Calculated properties

In2Te (space group P-3m1), (0001) surface plane, 11.0 Å thin film
functional: r2SCAN+SOC
E_surf: 0.30 J/m2